Computed values

## pristine bixbyite-type In2O3(111), reacted SiH2Cl2 (split into ClH2Si (on O) and Cl (on In)), adsorbed at a surface density of 0.56 × 10¹⁴ per cm²
r2SCAN on r2SCAN+rVV10 geometries results
remark: other products may be lower
change in the vacuum energy level from the adsorbate-free to the adsorbate-covered surface: -0.05 eV

## MgO(100) with each replaced O exchanged for 2 F, 11.4 per nm², starting from the bare surface, recoil ejection of MgF4 from the surface, kick along the outward normal to the entire MgF4 group with the ligands it shares with neighbours, 1 Mg–F and 7 F–Mg surface bonds, Mg 0.45 Å beneath the top atom, cell area 1.41 nm², 0 K
PBEsol on r2SCAN geometries results
remark: not checked against measurements; may be of another electronic state than r2SCAN's
energy to remove a neutral MgF4 fragment to infinity without any relaxation: 17.39 eV